| compound | case | theory | remark | result |
|---|---|---|---|---|
| non-crystalline In–Ga–Zn oxide with [In]:[Ga]:[Zn] = 3:1:2 | O atom (bonded to 1 In, 1 Ga and 1 Zn; to 2 In, 1 Ga and 1 Zn without the defect; 2.90 Å from the defect) at interstitial H (charge -1; as H on metal; nearest metals Zn at 1.7 Å, In at 1.9 Å, In at 2.2 Å, In at 2.8 Å and In at 3.2 Å) | r2SCAN | such values missed their lab check; a learned potential made the glass; usually not the lowest form at this charge | electric quadrupole coupling constant C_Q of the O-17 nucleus 2.69 MHz; EFG tensor asymmetry 0.88 |
| a-GaZnO (Ga:Zn = 5:1) | O atom (bonded to 2 Ga and 1 Zn; to 2 Ga and 2 Zn without the defect; 1.98 Å from the defect) at an O vacancy holding one H (charge +1; as H on metal; the missing O was bonded to 3 Ga; nearest metals Ga at 1.9 Å, Ga at 2.0 Å, Ga at 2.1 Å, Ga at 3.0 Å and Ga at 3.5 Å) | HSE06 on r2SCAN geometries | such values missed their lab check; a learned potential made the glass | electric quadrupole coupling constant C_Q of the O-17 nucleus 5.91 MHz |
| non-crystalline In–Ga–Zn oxide with [In]:[Ga]:[Zn] = 1:2:1 | O atom (bonded to 1 In, 1 Ga and 2 Zn; 3.52 Å from the defect) at an O vacancy (charge 0; the missing O was bonded to 2 Ga and 2 Zn; nearest metals Ga at 1.3 Å, Zn at 1.8 Å, Zn at 2.0 Å, Ga at 2.4 Å and Ga at 3.2 Å) | LAK on r2SCAN geometries | such values missed their lab check; a learned potential made the glass; includes a lasting rearrangement of the glass | electric quadrupole coupling constant C_Q of the O-17 nucleus 1.97 MHz |
| amorphous In-Ga oxide (In:Ga = 1:5) | O atom (bonded to 1 In and 2 Ga; 3.12 Å from the defect) (the higher in coupling of 2 such) at interstitial H (charge -1; as a hydroxyl; nearest metals Ga at 2.4 Å, In at 2.6 Å, Ga at 2.7 Å, Ga at 2.9 Å and Ga at 2.9 Å) | HSE06 on r2SCAN geometries | such values missed their lab check; a learned potential made the glass; metals trap two of the electrons, and in HSE06 such forms are almost never as stable as charge +1 | electric quadrupole coupling constant C_Q of the O-17 nucleus 6.00 MHz |
| a-InZnO (In:Zn = 2:1) | O atom (bonded to 3 In and 1 Zn; 2.85 Å from the defect) at interstitial H (charge -1; as a hydroxyl; nearest metals In at 2.4 Å, In at 2.5 Å, Zn at 2.6 Å, In at 2.7 Å and In at 2.8 Å) | LAK on r2SCAN geometries | such values missed their lab check; a learned potential made the glass; it may ionize in a larger cell; metals trap two of the electrons, and in HSE06 such forms are almost never as stable as charge +1; includes a lasting rearrangement of the glass | electric quadrupole coupling constant C_Q of the O-17 nucleus -2.50 MHz |
| a-GaZnO (Ga:Zn = 1:2) | O atom (bonded to 1 Ga and 3 Zn; 2.86 Å from the defect) at an O vacancy (charge 0; the missing O was bonded to 4 Zn; nearest metals Zn at 1.5 Å, Zn at 1.6 Å, Zn at 1.9 Å, Zn at 2.2 Å and Zn at 3.1 Å) | HSE06 on r2SCAN geometries | such values missed their lab check; a learned potential made the glass | electric quadrupole coupling constant C_Q of the O-17 nucleus 5.54 MHz |
| a-GaZnO (Ga:Zn = 2:1) | O atom (bonded to 3 Ga; 3.95 Å from the defect) at an O vacancy holding two H (charge +2; as one H on metal and a hydroxyl; the missing O was bonded to 2 Ga and 1 Zn; nearest metals Zn at 1.7 Å, Ga at 1.8 Å, Ga at 3.1 Å, Ga at 3.3 Å and Ga at 3.3 Å) | LAK on r2SCAN geometries | such values missed their lab check; a learned potential made the glass; includes a lasting rearrangement of the glass | electric quadrupole coupling constant C_Q of the O-17 nucleus 4.91 MHz |
| non-crystalline In–Ga–Zn oxide with [In]:[Ga]:[Zn] = 10:1:1 | O atom (bonded to 4 In at 2.03 to 2.48 Å), defect-free, quenched sample 6 | r2SCAN | such values missed their lab check; a learned potential made the glass | electric quadrupole coupling constant C_Q of the O-17 nucleus 2.17 MHz; EFG tensor asymmetry 0.39 |